Zirconium-site tantalum (Ta_{Zr}) in Zr₂Pd₉Ga (P4/mmm) (1-in-4 replacement) was studied in r²SCAN, where its substitution energy equals 1.37 eV.

Within GGA-PBEsol, the (010) surface of Cu2GeS2Se (Imm2) (5.6 Å film) is found to have an E_surf of 0.44 J m⁻².

Within HSE, a (110)-oriented surface of ScTiIrNi (F4̄3m) (thickness t = 8.8 Å) (remark: doubtful: it includes the strain energy of another functional's geometry) is found to have an E_surf of 1.52 J m⁻².

Within HSE03, a neutral Mg-on-Pd antisite in Mg3Pd (P63cm) (24-atom cell) is found to have an average DOS within approximately ±0.4 eV of the Fermi level of 0.361 states/eV per atom.

Within rev-vdW-DF2, aluminum-site gallium (Ga_{Al}) (next to 6 Al, 2 Nb, 2 Ti and 2 W) in TiNbWAl₅ (P4/mmm) (1-in-20 replacement) is found to have an average DOS within approximately ±0.4 eV of the Fermi level of 0.569 states/eV per atom.

W substituting for In in InTe (Fm-3m) (1 in 16) was studied in GGA-PBEsol, where its average DOS within approximately ±0.4 eV of the Fermi level equals 0.416 states/eV per atom.

Pt15SbS16 (C2) was studied in r²SCAN, where its cell length a equals 13.13 Å, its unit-cell edge length b equals 13.17 Å and its cell parameter along the c axis equals 9.285 Å.

ZrSn₂Se₆ (P3̄1c) was studied in rev-vdW-DF2, where its cell length a equals 6.691 Å, its cell parameter along the c axis equals 12.20 Å, its density equals 5.636 g/cc, its mean distance to the closest neighbouring atom equals 2.732 Å and its mean nearest-neighbour (NN) distance of tin for a coordination number of 6 equals 2.748 Å.

Within PET-OMat-S+D3(BJ) (machine-learned potential), Al3GaSe4TeS (Pm) is found to have an aggregate shear-wave velocity V_S of 2.236 km/s and a Debye characteristic temperature from elastic data of 245.1 K.

Within TM, Cd substituting for Al in YAlGe (I4/mmm) (1 in 10) is found to have an average DOS within approximately ±0.4 eV of the Fermi level of 0.403 states/eV per atom.

Br substituting for Se in a sheet of Ga4TeSeS2 (1 in 4) was studied in r²SCAN (remark: doubtful), where its vacuum work function equals 3.57 eV.

Within mBEEF, ordered In₁.₅Ga₀.₅AlN₂P (C2) is found to have a calculated energy gap of 0.00 eV.

A 2D slab of ordered Hf₀.₆Zr₀.₄S₁.₆Te₀.₄ (Cm) (2 monolayers) was studied in r2SCAN+D3(BJ), where its CBM depth below vacuum equals 5.08 eV.

Within GGA-PBEsol, neutral hydrogen in an interstitial position (Hᵢ) in Sr₂InAs₂ (Cc) (cell size N_atoms = 30) is found to have an average DOS within approximately ±0.4 eV of the Fermi level of 0.217 states/eV per atom.

U₂Fe₂Sn (P4/mbm) was studied in vdW-DF-cx+SOC, where its average DOS within approximately ±0.2 eV of the Fermi level equals 1.340 states/eV per atom.

Within r2SCAN+SOC, SrAu2Al2 (P4/nmm) is found to have an E_form of -0.73 eV per atom.

Y₄NiPd₃Si₂ (Cm) was studied in MS-B86bl (remark: doubtful: it includes the strain energy of another functional's geometry), where its energy relative to the composition-weighted average of Y₂Ni₂Si and Y₂Pd₂Si in their Immm forms equals 2.764 meV/atom.

Within GGA-PBEsol, Sr₂SO₅ (C2) is found to have a static dielectric constant ε_0 of 10.5.

A (110)-oriented surface of CoPtCu (P4mm) (thickness t = 3.8 Å) was studied in HSE, where its magnetic moment equals 0.78 μ_B/atom.

Neutral rhodium on the nickel site (Rh_{Ni}) in LaNiRhSn₂ (P4/nmm) (30-atom cell, chemical potentials of the pure elements) was studied in r²SCAN, where its formation energy equals -0.54 eV.

Within HSE, TaNb₃Ru₅Co (Cm) is found to have a calculated energy gap of 0.00 eV.

Within LDA, ZnAlPS (R3m) is found to have an effective mass of electrons of 0.19 m_0.

Cobalt-site gold (Au_{Co}) (site 1 of 4) in Co₄Si₅ (P2₁/m) (1-in-16 replacement) was studied in OFR2 (remark: doubtful: it includes the strain energy of another functional's geometry), where its substitution energy equals 1.60 eV.

Chromium-site tin (Sn_{Cr}) (site 1 of 2) in WMo₂CrN₄ (P3m1) (with 25% tin) was studied in PBEsol+DMFT, where its largest screened d-shell local moment in the paramagnetic phase equals 2.266 Bohr magnetons and its maximum instantaneous local moment of a d shell equals 2.693 Bohr magnetons.